Simulation summary

RPBE gives diffusion of the pair of substitutional P and a vacancy on Ni sites along the (110) twin boundary in MnP-type NiSi (remark: not checked against measurements; a path might leave an antisite behind; the defect's lowest form includes an antisite, and might come apart) a lowest activation energy for migration along the boundary minus that in the bulk of -0.26 eV and a migration barrier in the easiest direction minus the bulk's, plus the segregation energy of -1.03 eV.
HSE predicts that diffusion of the B interstitial or interstitialcy along the Σ9 (221)[1-10] symmetric tilt grain boundary in diamond-cubic Si (charge 0) (remark: not checked against measurements; a filled level lies in the conduction band, so the defect's own charge may not be the cell's) has a lowest activation energy for migration along the boundary minus that in the bulk of 1.06 eV and a migration barrier in the easiest direction minus the bulk's, plus the segregation energy of -0.15 eV.